Simulation summary

| Compound | Space group | Case | Functional | Remark | Highest phonon wavenumber at q = 0 (without LO–TO splitting) [1/cm] |
|---|---|---|---|---|---|
| CoPS | #31 | +2% [100] uniaxial strain | r2SCAN | without LO-TO splitting | 469 |
| ordered Hf0.2Ti0.8S2 | #12 | (001) in-plane biaxial strain of -0.8% | r²SCAN+rVV10 | without LO-TO splitting | 379 |
| PdPtZr4 | #123 | - | EAM (force field) | without LO-TO splitting | 185 |
| I4MgV | #166 | - | HSE06+D3(BJ) | without LO-TO splitting | 295 |
| AlC2Ta3 | #194 | +1.5% [1-100] uniaxial strain | PET-OMAD-S (machine-learned potential) | without LO-TO splitting | 654 |
| LuH2O2Cl | P21/m | - | PBEsol | without LO-TO splitting | 3527 |
| GeSiC | Imm2 | - | PET-OMAD-S (machine-learned potential) | without LO-TO splitting | 693 |
| ordered Hf0.5Zr0.5SiAs | #99 | - | SevenNet-l3i5 (machine-learned potential) | without LO-TO splitting | 302 |
| ordered Sc0.25Ga0.25Al0.5N | #65 | - | r2SCAN | without LO-TO splitting | 761 |
| AsTe2 | #12 | applied [001]–[010] shear of +1.5% | LDA | without LO-TO splitting | 195 |
| MgScZr | #107 | - | r2SCAN | without LO-TO splitting | 240 |
| ZrMnZn4 | F-43m | - | HSE06 | without LO-TO splitting | 291 |